DFT results

| Crystal | System | Theory | Remark | Result |
|---|---|---|---|---|
| Sc-doped, O-deficient tetragonal Hf$_{0.5}$Zr$_{0.5}$O$_{2}$ (P42/nmc) with Sc on 6.25% of cation sites and compensating vacancies on 1.56% of O sites | clamped to the polar phase's (111) plane at -3% biaxial strain, in its own lowest orientation, one quasi-random Hf15Zr15Sc2O63 cell | r²SCAN+rVV10 | the tetragonal cell is distorted, and is tetragonal only on average | Q$_{Bader}$(Sc), mean 2.12 e; Q$_{Bader}$(Hf), mean 2.72 e; Q$_{Bader}$(Zr), mean 2.68 e; Q$_{Bader}$(O), mean -1.35 e |
| antipolar orthorhombic (Pbca) ZrO2 with Sc on 6.25% of the cation sites and compensating vacancies on 1.56% of the O sites | clamped to the polar phase's (111) plane at 0% biaxial strain, in its own lowest orientation, one quasi-random Zr30Sc2O63 cell | r²SCAN+rVV10 | - | Q$_{Bader}$(Sc), mean 2.12 e; Q$_{Bader}$(Zr), mean 2.69 e; Q$_{Bader}$(O), mean -1.35 e |